Relaxed structures from a DFT study of these cases:
- solid Cr(C10H9)2 (C10H9 has SMILES Cc1ccc2cccc[c-]12); molecular crystal
- gaseous Cr(C10H9)2 (C10H9 has SMILES Cc1ccc2cccc[c-]12)

They can include metastable forms, forms that only their symmetry keeps from distorting, and reference structures, such as a clean host or a free molecule. Many lattices were held, and may come from another functional.

The crystal (Cr(C10H9)2, net moment 8 μB), relaxed in rev-vdW-DF2 with the lattice free:
{"group": "P2_1/c", "cell": {"a": 12.08, "b": 9.747, "c": 12.253, "beta": 96.32}, "sites": [["C", "4e", 0.0839, 0.0259, 0.7141], ["C", "4e", 0.1025, 0.7177, 0.4234], ["C", "4e", 0.1052, 0.2298, 0.8545], ["C", "4e", 0.1298, 0.5302, 0.578], ["C", "4e", 0.1414, 0.1313, 0.7804], ["C", "4e", 0.1634, 0.6305, 0.504], ["C", "4e", 0.1655, 0.5522, 0.1631], ["C", "4e", 0.1824, 0.7102, 0.8653], ["C", "4e", 0.1832, 0.1905, 0.4166], ["C", "4e", 0.2093, 0.0499, 0.1371], ["C", "4e", 0.26, 0.1156, 0.7714], ["C", "4e", 0.2747, 0.0005, 0.7006], ["C", "4e", 0.2814, 0.6474, 0.4931], ["C", "4e", 0.2927, 0.7447, 0.4067], ["C", "4e", 0.2989, 0.2054, 0.4071], ["C", "4e", 0.3243, 0.034, 0.1256], ["C", "4e", 0.3375, 0.1999, 0.8365], ["C", "4e", 0.3608, 0.5625, 0.5553], ["C", "4e", 0.3825, 0.55, 0.1665], ["C", "4e", 0.3997, 0.7013, 0.8734], ["Cr", "4e", 0.1937, 0.5774, 0.3348], ["H", "4e", 0.0057, 0.5088, 0.7971], ["H", "4e", 0.0123, 0.73, 0.4105], ["H", "4e", 0.0162, 0.2427, 0.8608], ["H", "4e", "1/24", 0.517, 0.5881], ["H", "4e", 0.1485, 0.6338, 0.1028], ["H", "4e", 0.1562, 0.1145, 0.4739], ["H", "4e", 0.1645, 0.6317, 0.8025], ["H", "4e", 0.1838, 0.1272, 0.1938], ["H", "4e", 0.3583, 0.1402, 0.4569], ["H", "4e", 0.3781, 0.6603, 0.1468], ["H", "4e", 0.384, 0.1004, 0.174], ["H", "4e", 0.39, 0.6671, 0.7872], ["H", "4e", 0.4036, 0.0042, 0.5923], ["H", "4e", 0.4267, 0.1906, 0.8293], ["H", "4e", 0.4281, 0.6115, 0.9241], ["H", "4e", 0.4496, 0.5744, 0.547], ["H", "4e", 0.4523, 0.5333, 0.2309], ["H", "4e", 0.4669, 0.7217, 0.3839]]}

A free molecule (20 C, 1 Cr and 18 H atoms, net moment 2 μB), relaxed in rev-vdW-DF2:
39
pbc="F F F"
H -3.303 1.613 2.255
H -3.197 2.467 -1.514
H -3.559 -0.805 1.751
H -3.451 0.071 -2.115
H -1.056 2.642 2.464
H -0.955 3.458 -1.138
H -1.581 -2.263 1.441
H -1.474 -1.402 -2.357
H 1.53 -3.211 2.225
H 2.437 -2.744 0.769
H 0.701 -3.115 0.657
H 0.773 -2.537 -1.896
H 2.508 -2.175 -1.744
H 1.686 -1.958 -3.306
H 1.842 2.056 2.216
H 1.933 2.788 -1.013
H 3.195 -0.25 1.706
H 3.284 0.47 -1.474
C -2.409 0.998 2.131
C -2.304 1.848 -1.619
C -2.556 -0.385 1.841
C -2.449 0.476 -1.961
C -1.162 1.576 2.247
C -1.059 2.404 -1.408
C -1.456 -1.2 1.664
C -1.35 -0.349 -2.094
C 1.47 -2.637 1.283
C 1.569 -1.845 -2.213
C 1.399 1.079 2.035
C 1.492 1.833 -1.294
C 2.113 -0.136 1.737
C 2.204 0.6 -1.51
C -0.004 0.768 2.092
C 0.098 1.594 -1.554
C -0.153 -0.647 1.791
C -0.049 0.189 -1.9
C 1.156 -1.199 1.55
C 1.252 -0.429 -1.851
Cr 0.884 0.36 0.107

A free molecule (20 C, 1 Cr and 18 H atoms, net moment 2 μB), relaxed in rev-vdW-DF2:
39
pbc="F F F"
H -3.501 -0.489 3.418
H 3.501 0.489 -3.418
H -2.963 -2.816 2.739
H 2.963 2.816 -2.739
H -1.873 1.351 3.066
H 1.873 -1.351 -3.066
H -0.788 -3.371 1.692
H 0.788 3.371 -1.692
H 2.569 -2.999 1.402
H 2.664 -2.217 -0.194
H 1.279 -3.261 0.205
H -1.279 3.261 -0.205
H -2.664 2.217 0.194
H -2.569 2.999 -1.402
H 0.812 1.954 1.949
H -0.812 -1.954 -1.949
H 2.711 0.362 0.824
H -2.711 -0.362 -0.824
C -2.532 -0.698 2.959
C 2.532 0.698 -2.959
C -2.225 -2.029 2.57
C 2.225 2.029 -2.57
C -1.633 0.33 2.76
C 1.633 -0.33 -2.76
C -1.016 -2.342 1.981
C 1.016 2.342 -1.981
C 1.973 -2.508 0.612
C -1.973 2.508 -0.612
C 0.737 0.879 1.792
C -0.737 -0.879 -1.792
C 1.737 0.037 1.188
C -1.737 -0.037 -1.188
C -0.366 0.044 2.185
C 0.366 -0.044 -2.185
C -0.05 -1.318 1.785
C 0.05 1.318 -1.785
C 1.242 -1.316 1.144
C -1.242 1.316 -1.144
Cr 0 0 0

A free molecule (20 C, 1 Cr and 18 H atoms, net moment 2 μB), relaxed in rev-vdW-DF2:
39
pbc="F F F"
H -3.936 -1.263 -1.215
H -3.153 2.49 -1.556
H -2.175 -1.818 -2.875
H -1.377 2.005 -3.222
H -3.402 -1.079 1.2
H -2.649 2.53 0.872
H 0.168 -2.209 -2.17
H 0.952 1.549 -2.512
H 2.43 -3.416 -0.026
H 3.159 -1.927 0.616
H 2.421 -1.931 -1.002
H 2.951 0.606 -1.232
H 3.684 0.59 0.388
H 3.583 2.11 -0.528
H -1.156 -1.188 3.138
H -0.476 2.072 2.842
H 1.491 -1.74 2.825
H 2.16 1.465 2.534
C -2.915 -1.433 -0.869
C -2.136 2.299 -1.208
C -1.906 -1.75 -1.819
C -1.12 2.02 -2.161
C -2.623 -1.33 0.476
C -1.861 2.322 0.144
C -0.6 -1.965 -1.431
C 0.178 1.762 -1.77
C 2.318 -2.318 0.024
C 3.047 1.174 -0.293
C -0.656 -1.422 2.201
C 0.042 1.922 1.897
C 0.75 -1.688 2.03
C 1.431 1.575 1.734
C -1.294 -1.562 0.919
C -0.534 2.081 0.588
C -0.261 -1.884 -0.053
C 0.507 1.792 -0.387
C 1.005 -1.939 0.632
C 1.714 1.458 0.324
Cr 0.236 0.037 0.946
